r2SCAN on r2SCAN+rVV10 geometries gives the reaction Si-N + H2O → Si-OH + H-N of one molecule with one Si-N bond in hydrogenated silicon nitride glass (SiN:H, H atomic fraction 20%) represented by Si44N62H26 (at one 1.76 Å bond picked as typical, with the attacked Si bonded to 4 N, and the leaving N to 3 Si at angles of 120° and 122° to the bond) (remark: the same calculation in r2SCAN+rVV10 missed its lab check on reaction energies; the glass is a bond-switching model; other bonds change too; the attacked bond doesn't fully break) an energy change on reaction, starting from the free gas and the gas-free glass (negative when favoured) of 1.58 eV.
optB88-vdW//rev-vdW-DF2 gives splitting of Al(C2H5)Cl* into AlCl* + C2H5* on the mixed aluminum/rhodium-terminated RhAl(110) surface (remark: this method puts whole depositions too far uphill) a reaction energy with each species adsorbed separately of 0.15 eV.